* silver zinc gallium sulfide (AgZnGaS₃) (C222₁, #20): HSE06 theoretical VBM–CBM gap 2.4 eV
* barium aluminum selenide (BaAl₂Se₄) (Cccm, #66): r2SCAN+rVV10 theoretical VBM–CBM gap 3.5 eV
* Cd₈Si₈Sb₁₅O (C2, #5): HSEsol theoretical VBM–CBM gap 0.0 eV
* calcium lead selenide (Ca₃PbSe₄) (Pmmm, #47): G0W0 with spin-orbit coupling theoretical VBM–CBM gap 2.4 eV
* scandium zirconium telluride (ScZr₄Te₈) (R-3m, #166): r2SCAN theoretical VBM–CBM gap 0.0 eV
* lanthanum cadmium oxide (La₂CdO₄) (Fd-3m, #227): HSE06 theoretical VBM–CBM gap 3.4 eV
* intermetallic Ba₂Bi (I4/mmm, #139): r2SCAN+rVV10 theoretical VBM–CBM gap 0.0 eV
* Hf4Zr3N8 (C2/m): LDA theoretical VBM–CBM gap 0.0 eV
* BaLaCuSe3 (Pnma): HSE06 theoretical VBM–CBM gap 2.0 eV
* NaSbBr4 (C2/c): r2SCAN+rVV10 theoretical VBM–CBM gap 3.0 eV
* Zr2CTe (P63/mmc): r2SCAN+rVV10 theoretical VBM–CBM gap 0.0 eV
* bismuth scandium aluminum nitride (BiSc₇Al₂₄N₃₂) (Cmm2, #35): DD-r2SCANH with spin-orbit coupling theoretical VBM–CBM gap 1.8 eV
* barium cerium oxide (Ba₆CeO₈) (Fm-3m, #225): DD-r2SCANH with spin-orbit coupling theoretical VBM–CBM gap 5.3 eV
* strontium iridium oxide (SrIr₂O₆) (P-31m, #162): HSE06 theoretical VBM–CBM gap 1.4 eV
* ordered In₀.₅Al₀.₅Se (I4/mcm, #140): HSE06 theoretical VBM–CBM gap 0.1 eV
* lanthanum diantimonide (Cmce, #64): r2SCAN+rVV10 theoretical VBM–CBM gap 0.0 eV; vs experiment: band gap = 0 eV (a metal, no gap)
* yttrium iridium oxide (Y₅Ir₂O₁₂) (C2/m, #12): HSE06 theoretical VBM–CBM gap 0.7 eV
* Be₂GeSiP₄ (I-4, #82): HSE06 theoretical VBM–CBM gap 1.6 eV
* barium indium iodide (Ba₄InI₃) (Pm-3m, #221): HSE06 theoretical VBM–CBM gap 0.0 eV
* ordered Ga₀.₅Al₀.₅Sb (R3m, #160), start: r²SCAN: GW (G₀W₀@r2SCAN) theoretical VBM–CBM gap 1.4 eV
* intermetallic ZrCoGa (P-62m, #189): r2SCAN+rVV10 theoretical VBM–CBM gap 0.0 eV
* ordered Mg₀.₈Hg₀.₂S (Cmc2₁, #36): r2SCAN+rVV10 theoretical VBM–CBM gap 2.8 eV
* zinc aluminum chromium oxide (Zn₂Al₃CrO₈) (R-3m, #166): r2SCAN theoretical VBM–CBM gap 3.2 eV
* MgCu₂SiSeS₃ (Cm, #8): DD-r2SCANH with spin-orbit coupling theoretical VBM–CBM gap 3.0 eV
* TlI (Cmcm): HSE06 theoretical VBM–CBM gap 2.6 eV; vs experiment: band gap = 2.8 eV
* Si₂Te (I4/mmm, #139): HSE06 theoretical VBM–CBM gap 0.0 eV
* yttrium zirconium nitride (YZr₃N₄) (Pm-3m, #221): PBEsol theoretical VBM–CBM gap 0.0 eV
* Y16FeW7O48 (P1): r2SCAN theoretical VBM–CBM gap 1.2 eV
* Hg27PS26 (F-43m): HSEsol theoretical VBM–CBM gap 0.0 eV
* wurtsalt ZrZnN₂: DD-r2SCANH with spin-orbit coupling theoretical VBM–CBM gap 3.3 eV
* bismuth gallium oxide (BiGa₃₁O₄₈) (P1, #1), start: r²SCAN: GW (G₀W₀@r2SCAN) theoretical VBM–CBM gap 3.3 eV
* Si₆₃C (P-43m, #215), spin polarisation off: r2SCAN theoretical VBM–CBM gap 0.7 eV